First-principles data

Compound & System & Theory & Remark & Result \\
\hline
α-cristobalite SiO2(101) with 4.9 F per nm² & ligand transfer F* + Ga(CH3)3 → CH3* + GaF(CH3)2, which hands CH3 to a top Si atom (originally bonded to 3 O and 1 F), 1.63 nm² cell & r²SCAN+rVV10 & - & zero-point correction to the activation barrier (from the adsorbed state) 0.02 eV; zero-point correction to the transition-state energy (relative to the separated reactants) 0.06 eV; zero-point correction to the adsorption energy before reaction 0.04 eV; zero-point correction to the reaction energy (from the separated reactants to the separated products) 0.03 eV \\
polar Pca2₁ ZrO$_2$ containing Be on 6.25% of cation sites together with compensating O-site vacancies on 3.12% of O sites & zero external stress, single Zr$_{30}$Be$_2$O$_{62}$ SQS cell, lowest-lying free (unconstrained) switching path found, 32-f.u. cell & r²SCAN+rVV10 & not checked against measurements & switching barrier 52.4 meV per formula unit \\
a free-standing (011) film of 8 cation layers cut from monoclinic (P21/c) HfO2 & with 1 × (O added as a peroxide) on each face per 37 Å² cell & r²SCAN+rVV10 & not checked against measurements & mean bond length in cation layer 1 (counted from the surface, mean of both faces) 2.067 Å; mean bond length in cation layer 2 (counted from the surface, mean of both faces) 2.118 Å; mean bond length in cation layer 3 (counted from the surface, mean of both faces) 2.126 Å; mean bond length in cation layer 4 (counted from the surface, mean of both faces) 2.127 Å \\
clean Si(001)-2×1 terminated by a monolayer of As & reaction Sb (adatom) + As (top layer) → Sb (top layer) + As (adatom) (incorporation of an adatom), surface supercell of 2.36 nm² & RPBE//r²SCAN+rVV10 & not checked against measurements & incorporation energy (negative if favourable) 0.36 eV \\
GaN & Pd atom occupying a Ga lattice site (Pd$_{Ga}$), spin-polarized, total moment 3 μB at charge state 0 and 2 μB at charge state -1 & DD-r²SCAN & - & mass-weighted displacement ΔQ between the charge states (0/-1) 1.28 amu^½ Å; largest displacement of an atom between the charge states (0/-1) 0.17 Å \\
amorphous mixed oxide of indium, gallium and zinc in the atomic proportions 10:1:1 & O atom (bonded to 3 In and 1 Zn; 3.34 Å from the defect) at interstitial H (charge -1; as H on metal; nearest metals In at 1.8 Å, In at 2.1 Å, In at 2.9 Å, In at 2.9 Å and In at 3.2 Å) & r2SCAN & not checked against measurements; a learned potential made the glass; usually not the lowest form at this charge; without the cell's charged background, about 0.2 eV higher per unit of positive charge; with the core hole its sign may differ & initial-state O 1s binding-energy shift (relative to its element's mean in the defect-free film) 0.18 eV; initial-state O 1s binding-energy shift (relative to the same atom without the defect) -0.11 eV \\
single Ir adatom at a B-type step on Ir(111) with 50% Si in the edge row, at every other site & - & RPBE & the same calculation in r2SCAN+rVV10 missed its lab check on metal adatoms; the adatom is metastable, as it's lower once it enters or rearranges the surface; the added element's arrangement is assumed & adsorption energy at the step's foot, from the free atom (negative if bound) -6.014 eV \\
organosilicate glass (SiCOH) with one methyl group to each Si (modelled as Si22C22O33H66) & reaction Si-O + HF → Si-F + H-O of one molecule with one Si-O bond, at one 1.63 Å bond picked as typical, with the attacked Si bonded to 3 O and 1 C, and the leaving O to 2 Si at an angle of 148° to the bond, with the molecule beside it, before it reacts & r²SCAN+rVV10 & the glass is a bond-switching model & Bader charge of the attacked Si 3.15 e; Bader charge of the leaving O -1.65 e; Bader charge of the molecule's F -0.80 e; Bader charge of the transferred H 0.76 e \\